When a (001)-oriented surface of CsAu2F7 in No. 15 (9.4 Å slab) is calculated with PBEsol, the E_vac − E_CBM is 5.79 eV. We ran r2SCAN on a (100)-oriented surface of Cd2Zn3S3Se2 in No. 44 (6.0 Å slab) and found that its E_vac − E_CBM is 3.75 eV. We ran LDA+U on the (001) surface of Ca2ZnO3 in Immm (14.5 Å film) and found that its E_vac − E_CBM is 1.64 eV. When a (100)-oriented surface of Ga5NP4 in No. 44 (5.6 Å slab) is calculated with HSE06@PBE, the E_vac − E_CBM is 4.52 eV.